Calculated properties

vdW-DF2 gives Rb4NaH5 (space group R-3m) (remark: doubtful: it includes the strain energy of another functional's geometry) a heat of formation of -0.3 eV atom⁻¹. PBEsol gives strontium molybdenum fluoride (SrMoF₆) (space group No. 12) a heat of formation of -3.0 eV atom⁻¹.